formula & symmetry & case & observed & theory & remark & workfunction [eV] \\
\hline
Ca2RhZn3 & - & (10-10) film, approximately 9 Å thick, indexed in the unit cell of the ordered structure & - & HSE & - & 2.64 \\
Rh4InSe8 & F-43m & (001) surface, 15.8 Å film & - & r2SCAN+D3(BJ)-ATM & - & 5.40 \\
NiAuSnSb & - & (11-20) film, about 10 Å thick (on the ordered crystal's own axes), with Ge for the outermost Sn & - & HSEsol & - & 4.79 \\
(110) LaZn4 surface & Cmcm & film 10.6 angstroms in thickness & - & GGA-PBEsol & - & 3.70 \\
(110) Sc5Ru4Ga surface & P4/mmm & film 9.1 angstroms in thickness & - & r²SCAN & - & 4.02 \\
(11-20) MgSc4PdCu2 surface & R-3m & film 7.0 angstroms in thickness & - & r2SCAN+D3(BJ) & - & 3.67 \\
Ta3Nb4 & I4/mmm & (110) surface, 11.6 Å film & - & BEEF-vdW & - & 4.80 \\
Zr3NbC2N2 & R-3m & (11-20) surface, 8.1 Å film & - & GGA-PBEsol & - & 3.07 \\
(010) Y3Ru2Ge4 surface & C2/m & film 4.3 angstroms in thickness & - & r²SCAN & - & 3.96 \\
(110) La5AgIn4 surface & P4/mmm & film 10.4 angstroms in thickness & - & r²SCAN & - & 2.85 \\
TiPdAu2 & Pmmn & (100) surface, 7.0 Å film & - & WC & - & 4.72 \\
(11-20) Sc2N surface & R-3m & film 4.8 angstroms in thickness & - & r²SCAN & - & 3.09 \\
(101) Ti5Fe4Ga surface & P4/mmm & film 5.7 angstroms in thickness & - & LDA & - & 3.89 \\
(001) Ta5Ru6Cu surface & Immm & film 19.7 angstroms in thickness & - & r2SCAN+D3(BJ)+SOC & - & 4.87 \\
(100) MnCo5Ga2 surface & I4/mmm & film 4.0 angstroms in thickness & - & GGA-PBEsol & - & 4.74 \\
(0001) Rh surface & R-3m & film 19.6 angstroms in thickness & Rh (Fm-3m): work function 4.98 eV (thermionic) & r²SCAN & - & 5.07 \\
(110) FeZn2 surface & I4/mmm & film 5.5 angstroms in thickness & - & r²SCAN & - & 4.28 \\
(110) MnCoGa surface & I4mm & film 4.2 angstroms in thickness & - & HSE & doubtful & 4.69 \\
(100) TiRuAgAl surface & I-4m2 & film 7.5 angstroms in thickness & - & r²SCAN & - & 4.15 \\
TiPdZn2 & F-43m & (110) surface, 6.5 Å film & - & optB88-vdW & - & 4.47 \\
Co2Pt & - & (110) film, t_film ≈ 7 Å, surface ∥ parent {100}_cubic & - & GGA-PBEsol & - & 5.16 \\
Fe3Pd5 & P4/mmm & (110) surface, 7.6 Å film & - & GGA-PBEsol & - & 4.80 \\
CaAs2 & Pnma & (001) surface, 5.2 Å film & - & r2SCAN+D3(BJ)+SOC & - & 3.47 \\
Co2PtNi2 & R-3m & (10-11) surface, 8.9 Å film & - & GGA-PBEsol & - & 4.92 \\